First-principles data

## adsorbate-free monoclinic WO₃(001) surface, ordered monolayer of the carboxylic acid C12H24O2 (R-COOH → RCOO* + H*, R = undecyl, H* on a surface anion), 1.84 molecules/nm², 1 per cell
BEEF-vdW on rev-vdW-DF2 geometries results
remark: this kind of calculation missed its lab check; such changes were mostly too negative; protons moved, so the layer isn't quite the equation's product
surface-dipole contribution to the work function change on coating (vacuum-level step, no band bending): -1.28 eV

## clean Cu(111), ordered monolayer of the carboxylic acid C9H18O2 (R-COOH → RCOO* + ½ H2, R = octyl), 4.55 molecules/nm², 1 per cell
optB88-vdW on rev-vdW-DF2 geometries results
remark: this kind of calculation missed its lab check; such changes were mostly too negative; noisy by about 0.05 eV
work function shift ΔΦ on coating: -1.03 eV

## adsorbate-free monoclinic HfO₂(1̄11) surface, ordered monolayer of the thiol C11H25NS (R-SH → RS* + H*, R = 11-aminoundecyl, H* on a surface anion), 2.29 molecules/nm², 1 per cell
BEEF-vdW on rev-vdW-DF2 geometries results
remark: this kind of calculation missed its lab check; such changes were mostly too negative
surface-dipole contribution to the work function change on coating (vacuum-level step, no band bending): -1.42 eV

## clean TiN(100) surface, ordered monolayer of the thiol C11H24OS (R-SH → RS* + ½ H2, R = 11-hydroxyundecyl), 4.48 molecules/nm², 2 per cell
r²SCAN+rVV10 on rev-vdW-DF2 geometries results
remark: this kind of calculation missed its lab check; such changes were mostly too negative
work function shift ΔΦ on coating: 1.08 eV

## clean Ru(0001), ordered monolayer of the amine C12H27N (R-NH2 → RNH2*, R = dodecyl), 4.54 molecules/nm², 2 per cell
BEEF-vdW on rev-vdW-DF2 geometries results
remark: this kind of calculation missed its lab check; such changes were mostly too negative
work function shift ΔΦ on coating: -2.78 eV

## Al₂O₃(0001) (α phase, clean surface), ordered monolayer of the phosphonic acid C6H7O3P (R-PO(OH)2 → RPO3H* + H*, R = phenyl, H* on a surface anion), 3.41 molecules/nm², 2 per cell
BEEF-vdW on rev-vdW-DF2 geometries results
remark: this kind of calculation missed its lab check; such changes were mostly too negative; protons moved, so the layer isn't quite the equation's product; includes a rearrangement of the surface
surface-dipole contribution to the work function change on coating (vacuum-level step, no band bending): -0.59 eV

## bare Ag(111), ordered monolayer of the carboxylic acid C19H38O2 (R-COOH → RCOO* + ½ H2, R = octadecyl), 3.97 molecules per nm², 2 per cell
BEEF-vdW on rev-vdW-DF2 geometries results
remark: this kind of calculation missed its lab check; such changes were mostly too negative
work function shift ΔΦ on coating: 0.03 eV

## clean W(110), ordered monolayer of the sulfonic acid C10H5F17O3S (R-SO3H → RSO3* + ½ H2, R = 1H,1H,2H,2H-perfluorodecyl), 2.36 molecules/nm², 1 per cell
BEEF-vdW on rev-vdW-DF2 geometries results
remark: this kind of calculation missed its lab check; such changes were mostly too negative
work function shift ΔΦ on coating: -1.64 eV

## bare anatase TiO2(101), ordered monolayer of the alcohol C12H26O (R-OH → RO* + H*, R = dodecyl, H* on a surface anion), 2.58 molecules per nm², 1 per cell
optB88-vdW on rev-vdW-DF2 geometries results
remark: this kind of calculation missed its lab check; such changes were mostly too negative; protons moved, so the layer isn't quite the equation's product
surface-dipole contribution to the work function change on coating (vacuum-level step, no band bending): -1.37 eV

## clean Cu₂O(111) surface, ordered monolayer of the thiol C11H24S (R-SH → RS* + H*, R = undecyl, H* on a surface anion), 4.84 molecules/nm², 3 per cell
optB88-vdW on rev-vdW-DF2 geometries results
remark: this kind of calculation missed its lab check; such changes were mostly too negative; a non-stoichiometric surface may be more stable; the molecules pull a cation off the surface, and may etch it
surface-dipole contribution to the work function change on coating (vacuum-level step, no band bending): -1.63 eV

## clean Mo(110), ordered monolayer of the thiol C11H24OS (R-SH → RS* + ½ H2, R = 11-hydroxyundecyl), 4.77 molecules/nm², 1 per cell
optB88-vdW on rev-vdW-DF2 geometries results
remark: this kind of calculation missed its lab check; such changes were mostly too negative; noisy by about 0.05 eV
work function shift ΔΦ on coating: -2.70 eV

## bare Ir(111), ordered monolayer of the phosphonic acid C8H19O3P (R-PO(OH)2 → RPO3H* + ½ H2, R = octyl), 5.24 molecules per nm², 1 per cell
rev-vdW-DF2 results
remark: this kind of calculation missed its lab check; such changes were mostly too negative
work function shift ΔΦ on coating: -2.76 eV